- reaction of OH⁻(aq) with the low-k SiOCH model cluster Si(OSiH3)2(CH3)-OSiH3 that cleaves the Si–O bond, 3 further explicit waters, etchant at 1 mol/L, associative path: ωB97M-V/SMD//B3LYP-D4 (remark: this method missed its lab check) gas-phase electronic energy component of the Gibbs free energy of activation at 25 °C -91.0 kJ/mol, continuum solvation term of the activation Gibbs energy ΔG‡ at 25 °C 69.3 kJ/mol, zero-point correction to the Gibbs free energy barrier at 25 °C 15.9 kJ/mol, thermal enthalpy contribution to the Gibbs free energy of activation at 25 °C -5.1 kJ/mol, −TΔS‡ at 25 °C 66.7 kJ/mol
- amorphous HfO2 bearing 6.7 OH groups per square nanometer, Cl atom (in ClOS; bonded to S; accepting an H bond from O) of reacted SOCl2 (split into ClO2S (with O from the slab, on Hf) and Cl (on Hf)), coverage 0.84 per nm²: r²SCAN+rVV10 (remark: one small patch, and a learned potential made the glass; other products may be lower) d(Cl–S) 2.30 Å, acceptor···H separation in the H bond accepted from O–H 2.08 Å, height above the topmost non-hydrogen atom of the adsorbate-free surface 0.8 Å
- Ru (space group P63/mmc), Pt on Ru's site at the coherent twin boundary on (10-12): r²SCAN (remark: not checked against measurements) E_seg at the tighter in-plane site of the fault, negative for binding 0.131 eV, ΔE_seg (most favorable site near the fault, negative = segregation favored) -0.169 eV
- amorphous InGaZnO4 of low density (4.75 g/cm³), In atom (bonded to 5 O; 3.73 Å from the defect) at interstitial H (charge -1; as H on metal; nearest metals Ga at 1.6 Å, In at 2.6 Å, Zn at 2.7 Å, In at 3.4 Å and Ga at 3.6 Å): r²SCAN (remark: such values missed their lab check, which had only other elements; a learned potential made the glass; usually not the lowest form at this charge) ¹¹⁵In nuclear quadrupole coupling constant (C_Q) -161 MHz, asymmetry ηQ of the quadrupole coupling tensor 0.64
- the gas-phase dissociation Ru(CO)4(PH3) → Ru(CO)4 + PH3: B2GP-PLYP-D3(BJ)//ωB97X-D3(BJ) (remark: not checked against measurements) bond dissociation energy at 0 K 1.40 eV
- C (space group Fd-3m), under a constant hydrostatic pressure of 8 GPa, in tension along [100], other stresses relaxed, stress and strain counted from the hydrostatic state: r²SCAN deformation enthalpy at 15% elongation 391.8 meV atom⁻¹, deformation enthalpy at 17.5% elongation 522.1 meV atom⁻¹, deformation enthalpy at 20% elongation 666.9 meV atom⁻¹, deformation enthalpy at 22.5% elongation 825.0 meV atom⁻¹, deformation enthalpy at 25% elongation 994.8 meV atom⁻¹, deformation enthalpy at 27.5% elongation 1174.8 meV atom⁻¹
- slab of GaN(10-10) with one NH2 adsorbed at each top-layer Ga site and one H at each top-layer N site, etch step *NH + HCl(g) → Cl (on 1 Ga) + *NH-H (HCl splitting its H-Cl bond), 0.99 nm² cell: r²SCAN+rVV10 (remark: the saddle covers only a later part of the step; charges from the smooth valence density) QTAIM charge of the reacting Ga atom in the transition state 1.57 e, QTAIM charge of the reacting N atom in the transition state -1.43 e, QTAIM charge of the reacting Cl atom in the transition state -0.72 e, QTAIM charge of the reacting H atom in the transition state 0.43 e
- F_O defect in a-In-Zn-O (In/Zn = 1/5), mean over 3 sites with 2 In + 1 Zn around the defect's anion, Fermi level at the conduction band minimum, against ½F2 and ½O2: HSE (remark: a learned potential made the glass; not checked against measurements) energy required to form the defect in charge state +1 -1.55 eV
- Al (aluminum) (space group Fm-3m, cubic), (111) cleavage through a layer of interstitial N, 3.63 N per nm² or 1 per 4 primitive cells of the plane, neutral cell, cut between atomic planes 2.30 Å apart, with N on the relaxed surface after cleaving: r²SCAN work function Φ (of the face with N) 4.6 eV
- HfCp(NMe2)3 adsorbed on β-Si3N4(0001) with 6.0 NH2 and 6.0 NH per nm², coverage 0.67 per nm², intact: r²SCAN+rVV10 Bader charge on the adsorbate (net, positive for electron loss) 0.00 e, E_vac(after adsorption) − E_vac(before adsorption) -0.02 eV
- low-cristobalite SiO2(101) (single-silanol coverage: 4.9 nm⁻²), band of the Si-O stretch of O bonded to Hf and Si (mixed with the Hf-O stretch of O bonded to Hf and Si; motion of the slab's own bonds; one mode per cell) at the reacting site after the step O-Hf(C5H5)(NMe2)2* → O-HfH(C5H5)(NMe2)* + MeN=CH2 (earlier: HfCp(NMe2)3 binds at O-H and loses NMe2 as HNMe2), 1.6 nm² cell: r²SCAN+rVV10 (remark: not checked against measurements; the product may have lower forms) IR intensity per cell from the dynamic dipole normal to the surface 420 km/mol
- an intermediate of the gas-phase ligand exchange WOCl4 + AlH3 → WH(O)Cl3 + AlH2Cl, singlet, with both the old and the new bonds: PW6B95-D3(BJ)//ωB97X-D3(BJ) (remark: not checked against measurements) ΔH(298 K) relative to separated reactants -102.3 kJ/mol
- the gas-phase ion-pair formation e⁻ + SnCl3(O2CH) → SnCl2(O2CH)⁺ + Cl⁻ + e⁻: PBE0-D3(BJ)//ωB97X-D3(BJ) (remark: not checked against measurements) thermochemical reaction threshold ΔE(0 K) 7.86 eV
- N at the Σ5 (210)[001] symmetric tilt grain boundary in fcc Rh, one solute atom per 0.81 nm²: r²SCAN (remark: this method missed its lab check) energy change on moving the solute from an interstitial site in bulk Rh to the most stable segregation site -1.19 eV
- amorphous InGaZnO_x (In/Ga/Zn molar ratio 10/1/1), O atom (bonded to 3 In; 2.53 Å from the defect) at interstitial H (charge -1; as H on metal; nearest metals In at 1.9 Å, In at 2.2 Å, In at 2.5 Å, In at 3.4 Å and In at 3.6 Å): HSE06 on r²SCAN geometries (remark: such values missed their lab check; a learned potential made the glass; usually not the lowest form at this charge; includes a lasting rearrangement of the glass) ¹⁷O NMR quadrupolar coupling parameter C_Q 5.79 MHz
- wz-GaN with a cation-site Nd concentration of 16.7%, stress-free, one quasi-random Ga40Nd8N48 cell, uniform polarization reversal through the layered hexagonal structure: HSE06 on r²SCAN+rVV10 geometries (remark: not checked against measurements) ferroelectric switching barrier 393.4 meV per formula unit
- baddeleyite (zirconia), Li at the Zr position: DD-RSH-CAM donor level (1+/0) above Ev 2.25 eV, donor level (1+/0) below Ec 4.04 eV, transition level (0/3-) above Ev 2.38 eV, transition level (0/3-) below Ec 3.91 eV
- sinoite (disilicon dinitride oxide), N-on-O antisite neighboring F at the O position, charge 0, atom: F with 2 Si at 1.78 Å, part of the defect: r²SCAN ΔSCF (remark: such values missed their lab check, which had only other elements) F 1s BE shift referenced to the fluorine-on-oxygen defect with charge +1 -0.69 eV, F 1s initial-state CLS vs. F_O (q = +1) -0.67 eV, final-state component of the F 1s CLS (vs. F_O with q = +1) -0.02 eV
- amorphous InGaZnO_x (In/Ga/Zn molar ratio 1/1/4), Zn atom (bonded to 3 O; 3.78 Å from the defect) at an O vacancy (charge +2; the missing O was bonded to 1 In, 1 Ga and 1 Zn; nearest metals In at 2.2 Å, Zn at 2.3 Å, Ga at 2.8 Å, Zn at 3.1 Å and Zn at 3.4 Å): r²SCAN (remark: not checked against measurements; a learned potential made the glass; without the cell's charged background, about 0.2 eV higher per unit of positive charge; with the core hole its sign may differ) initial-state Zn 1s core-level binding energy shift relative to the Zn average in the defect-free film 0.82 eV, initial-state Zn 1s core-level shift (CLS) from the same atom's binding energy in the pristine structure -0.03 eV
- polar orthorhombic (space group No. 29) ZrO2 co-substituted with Al (6.25% of cation sites) and Ce (3.12% of cation sites) plus compensating O-site vacancies (1.56% of O sites), stress-free, one quasi-random Zr29Al2CeO63 cell: r²SCAN orientationally averaged static dielectric constant, clamped cell 27.7, static dielectric constant for E ∥ a (long axis), clamped cell 22.1, strain-clamped static dielectric constant εbb 29.0, static dielectric constant along the polar c axis at fixed strain 32.1
- AlHF(ads) → AlH(ads) + F(ads) on the Ir(111) surface: optB88-vdW//rev-vdW-DF2 (remark: the same calculation in rev-vdW-DF2 missed its lab check; a bond is so stretched that an adsorbate may be little more than its pieces; the top lies below the separated reactants or products) barrier height from the adsorbed reactant to the transition state 2.39 eV
- Cu (copper) (space group Fm-3m, cubic), free-standing (111) slab, 3.1 nm thick,, 15 atomic layers: PBEsol on rescaled r²SCAN geometries (remark: not checked against measurements) formation energy per atom relative to the parent bulk crystal at 0 K 0.074 eV per atom, effective surface energy γ_eff at 0 K (excess energy per nominal area) 1.62 J/m²
- homogeneous gas reaction SiHCl3 + O → SiCl3 + OH (abstraction by O): PBE0-D3(BJ)//ωB97X-D3(BJ) enthalpy change from reactants to products at 298 K -57.8 kJ/mol
- gas-phase TiF2Cl2 fragmenting into TiFCl2 and atomic fluorine: PBE0-D3(BJ)//ωB97X-D3(BJ) (remark: not checked against measurements) bond dissociation energy at 0 K 5.38 eV
- diamond cubic silicon (space group Fd-3m, cubic), H interstitial neighboring a C substitutional, in its lowest form at each charge: HSE change in defect formation energy at -1.5% volumetric strain under hydrostatic deformation, charge state -1, Fermi level at the VBM -116 meV, change in defect formation energy at +1.5% volumetric strain under hydrostatic deformation, charge state -1, Fermi level at the VBM 108 meV, strain-induced shift in formation energy for the lowest-energy defect orientation, uniaxial stress along [110], -1% strain, q = -1, EF = E_VBM -193 meV, strain-induced shift in formation energy for the lowest-energy defect orientation, uniaxial stress along [110], +1% strain, q = -1, EF = E_VBM -77 meV
- AlH3Br* → AlH2Br* + H* on the Al-terminated Al3Ta(110) surface: harmonic transition-state theory on rev-vdW-DF2 (remark: this method missed its lab check on barriers) log10 of the rate constant of the forward reaction in s⁻¹ at 200 °C 10.9, log10 of the rate constant of the forward reaction in s⁻¹ at 300 °C 11.4, log10 of the rate constant of the forward reaction in s⁻¹ at 400 °C 11.7, log10 of the site-normalized backward rate constant in s⁻¹ at unit coverages, 300 °C 12.5
- single adatom of Cu on W(110) with one quarter of its top-layer sites taken by Zn: RPBE (remark: not checked against measurements; the added element's arrangement is assumed) Ea for hopping along the fast-diffusion direction 0.480 eV, Ea for exchange with a surface atom 0.652 eV
- a single W adatom on two layers of pseudomorphic W on Mo(110): transition-state theory on RPBE with r²SCAN+rVV10's prefactor (remark: not checked against measurements; the added element's arrangement is assumed) hopping rate per path in the easiest direction at 25 °C 0.00087 s⁻¹, hopping rate per path in the easiest direction at 100 °C 1.0 s⁻¹, hopping rate per path in the easiest direction at 250 °C 3200 s⁻¹, hopping rate per path in the easiest direction at 400 °C 280000 s⁻¹
- HfCl4 on anatase TiO2(101) fluorinated to 5.2 nm⁻² terminal F plus 5.2 nm⁻² bridging F, coverage 0.86 per nm², intact: RPA+rSE@PBEsol//r²SCAN+rVV10 (remark: not checked against measurements) adsorption energy (negative if bound) -0.64 eV
- [In(OH)3-OSi(OH)3]⁻ + OH⁻ reaction (In–O bond cleavage, aqueous, cluster model of In silicate), 3 further explicit waters, etchant at 1 mol/L, hydrolysis: LC-ωPBE-D3(BJ)/SMD//B3LYP-D4 (remark: this method missed its lab check; the change with temperature is unreliable; continuum solvation is poor at so high a charge; the metal has fewer neighbors than in many solids, so may react far more easily than its film; the metal may hold too few waters; ωB97M-V's barriers on metals are below measured ones; forms with a further bridge, which can be much lower, were left out) log10 of the reaction rate per bond in 1/s from the Eyring equation at 80 °C with 1 M etchant 6.4
- TiSi2 (titanium disilicide) (space group Fddd, orthorhombic), free-standing (001) slab, 0.64 nm thick,, with a the shortest axis and c the longest, 3 atomic layers, 300 K, current along [1-10]: RPBE on rescaled r²SCAN geometries (remark: not checked against measurements) width-normalised ballistic conductance for a chemical potential shift of -0.2 eV 4.42 G₀/nm, width-normalised ballistic conductance for a chemical potential shift of -0.1 eV 4.40 G₀/nm, width-normalised ballistic conductance for a chemical potential shift of +0.1 eV 5.22 G₀/nm, width-normalised ballistic conductance for a chemical potential shift of +0.2 eV 5.14 G₀/nm
- cubic calcium fluoride, H interstitial neighboring the F self-interstitial, charge 0, atom: Ca with 9 F at 2.29 to 2.85 Å and 1 H at 2.43 Å, 2.4 Å from the defect: PBEsol ΔSCF on r²SCAN geometries (remark: such values missed their lab check, which had only other elements) Ca 2p binding energy shift with respect to the pristine bulk 0.21 eV